Simulation summary

IrPdSi (space group No. 216); HSE06 hybrid DFT; near-Fermi-level density of states (DOS, window half-width ≈ 0.2 eV): 0.289 states/eV per atom; average electron speed at the Fermi level: 10.34 10⁵ m/s
CaAu2Ag2 (space group No. 139); r2SCAN meta-GGA; near-Fermi-level density of states (DOS, window half-width ≈ 0.2 eV): 0.339 states/eV per atom; direction-averaged ωp: 5.874 eV; unscreened plasma energy in the basal plane: 4.697 eV; ωp ∥ c: 7.707 eV; orientationally averaged ρλ figure of merit: 14.10 10⁻¹⁶ Ω m²; product of resistivity and electron mean free path in the ab plane: 22.51 10⁻¹⁶ Ω m²
TiTa2W (space group No. 123), constrained to the TiTa2Cr lattice; AM05; near-Fermi-level density of states (DOS, window half-width ≈ 0.2 eV): 1.323 states/eV per atom; average electron speed at the Fermi level: 4.162 10⁵ m/s
Zr4ZnSnC2 (space group P-6m2); DFT-LDA; near-Fermi-level density of states (DOS, window half-width ≈ 0.2 eV): 0.582 states/eV per atom